DFT results

[SOGGA] ordered Ge₂.₅Si₂.₅C (space group P1, #1), V_Ge⁰ center (site 2 of 5), 48-atom cell: near-Fermi-level density of states (DOS, window half-width ≈ 0.4 eV) = 0.180 states/eV per atom
[HSE] Y₄SiSb₂ (space group I4̄2d, #122), Lu_Y center, 1 in 16: near-Fermi-level density of states (DOS, window half-width ≈ 0.4 eV) = 0.700 states/eV per atom
[GGA-PBEsol] CaCuSn (space group Pnma), neutral Sn vacancy, 24-atom cell: near-Fermi-level density of states (DOS, window half-width ≈ 0.4 eV) = 0.444 states/eV per atom
[TASK] titanium palladium germanide TiPdGe (space group P31m, #157): near-Fermi-level density of states (DOS, window half-width ≈ 0.4 eV) = 0.515 states/eV per atom
[GGA-PBEsol] NbCrNi14 (space group P4/mmm): near-Fermi-level density of states (DOS, window half-width ≈ 0.4 eV) = 1.486 states/eV per atom, DOS spin polarization near EF = -13.30 %, maximum site-projected spin moment = 1.118 μB
[TM] B20 PdAl (remark: doubtful): near-Fermi-level density of states (DOS, window half-width ≈ 0.4 eV) = 0.231 states/eV per atom
[MS-PBEl] PtTe2 (space group P-3m1), Cl substituting for Te, 1 in 18: near-Fermi-level density of states (DOS, window half-width ≈ 0.4 eV) = 0.401 states/eV per atom
[r²SCAN+SOC] Ti₅Hf₂C₂N₅ (space group P1̄, #2): near-Fermi-level density of states (DOS, window half-width ≈ 0.4 eV) = 0.312 states/eV per atom
[vdW-DF2] Mg2ZrNi9 (space group R-3m), Ti substituting for Zr, 1 in 4: near-Fermi-level density of states (DOS, window half-width ≈ 0.4 eV) = 1.013 states/eV per atom
[r²SCAN] ordered In₀.₅Ga₀.₅Sb (space group R3m, #160), Ge_In center (site 2 of 2), 1 in 8: near-Fermi-level density of states (DOS, window half-width ≈ 0.4 eV) = 0.119 states/eV per atom
[r²SCAN] Ag-Al compound AgAl₅ (space group P3̄m1, #164): near-Fermi-level density of states (DOS, window half-width ≈ 0.4 eV) = 0.361 states/eV per atom
[HSE] Sr6IrRh (space group Amm2), neutral C interstitial, 24-atom cell: near-Fermi-level density of states (DOS, window half-width ≈ 0.4 eV) = 0.539 states/eV per atom
[GGA-PBEsol] Sc3Co2In4 (space group P-6), Rh substituting for Co (6-fold site), 1 in 6: near-Fermi-level density of states (DOS, window half-width ≈ 0.4 eV) = 0.586 states/eV per atom, DOS spin polarization near EF = -8.56 %, cell spin magnetic moment = 0.734 μB, maximum site-projected spin moment = 0.597 μB
[vdW-DF2] Sr-La-Ga compound SrLaGa₂ (space group P1̄, #2): near-Fermi-level density of states (DOS, window half-width ≈ 0.4 eV) = 0.890 states/eV per atom
[GGA-PBEsol] Mg4La2PtAg (space group Amm2): near-Fermi-level density of states (DOS, window half-width ≈ 0.4 eV) = 0.615 states/eV per atom
[DFT-LDA] cobalt aluminum silicide Co₂AlSi₂ (space group P3̄m1, #164): near-Fermi-level density of states (DOS, window half-width ≈ 0.4 eV) = 0.329 states/eV per atom